| compound | space group | method | energy of formation [eV/atom] |
|---|---|---|---|
| Ni2BeSi2 | I4/mmm | r²SCAN | -0.23 |
| YMgPt | P-62m | r²SCAN | -1.01 |
| Sc2Cr3O12 (scandium chromate) | R32 | r2SCAN+U | -2.31 |
| NaScSe2 | R-3m | r²SCAN | -1.85 |